DFT results

Na2TiO3 (C2/c), +0.5% uniaxial strain along [001] by PBEsol → mean electron mass 2.60 electron masses
GaSc2BN4 (Pm, No. 6), on the lattice of GaAl2BN4 by PBE → mean electron mass 0.61 electron masses
NaSbBr4, sheet, on the lattice of AgSbBr4 by AM05 → mean electron mass 0.49 electron masses
ordered GeS0.25Se1.75 (C2, No. 5), +1.5% biaxial strain in the (010) plane, other dimensions held by r²SCAN+D3(BJ) → mean electron mass 0.81 electron masses
ZrGe3O8 (Immm, No. 71) by PBEsol → mean electron mass 0.27 electron masses
ScGa3O6 (Cm, No. 8), +3% biaxial strain in the (001) plane, other dimensions held by PBEsol → mean electron mass 0.28 electron masses
ordered MoSe0.75S1.25 (Cm, No. 8), -2.4% biaxial strain in the (100) plane by LDA (remark: doubtful) → mean electron mass 0.52 electron masses
KScZn2F8 (Cm, No. 8) by PBE → mean electron mass 0.64 electron masses
W4STe7 (Pm) by LDA → mean electron mass 0.47 electron masses
Mg3InAlO6 (R3m, No. 160) by r²SCAN → mean electron mass 0.44 electron masses
chalcopyrite MgSiN2 (I-42d), +1% uniaxial strain along [001], other dimensions held by revPBE (remark: doubtful: the differences between the cells may be largely numerical noise or rounding) → mean electron mass 0.42 electron masses
GeSe2 (Ibam, No. 72), on the lattice of SiSe2 by PBE+D3(BJ) → mean electron mass 0.39 electron masses
ordered MoSe1.5Te0.5 (P3m1, No. 156), -0.5% uniaxial strain along [11-20] by vdW-DF-C09 (remark: doubtful) → mean electron mass 0.55 electron masses
In3BAl2N6 (Cm, No. 8) by PBE → mean electron mass 0.16 electron masses
TlGaSe2 (I222, No. 23), +1% uniaxial strain along [010] by PBE → mean electron mass 0.23 electron masses
ScBiFe2O6 (R3, No. 146) by PBE (remark: doubtful) → mean electron mass 4.20 electron masses
MgCd2Zn3O6 (Cm, No. 8), +1.2% biaxial strain in the (100) plane by PBEsol → mean electron mass 0.12 electron masses
rocksalt NaBr (Fm-3m, No. 225) by LDA → mean electron mass 0.29 electron masses
LuZn3PAs2 (P-6m2, No. 187), -1% uniaxial strain along [0001] by LDA → mean electron mass 0.10 electron masses
Ba4Y2ScSbSe10 (Cm, No. 8) by LDA → mean electron mass 0.48 electron masses
ordered Ga0.4Al0.6P (I-4m2, No. 119), at 6 GPa by PW91 (remark: doubtful) → mean electron mass 0.34 electron masses
LiVF3 (R-3, No. 148) by PBEsol (remark: doubtful) → mean electron mass 4.87 electron masses
Ba2ZrTiO6 (P4/mmm), at 10 GPa by LDA (remark: doubtful) → mean electron mass 0.65 electron masses
InGa2Sb2As (P3m1, No. 156), at 6 GPa by PBEsol (remark: doubtful: the gap is so narrow that the bands may be inverted) → mean electron mass 0.03 electron masses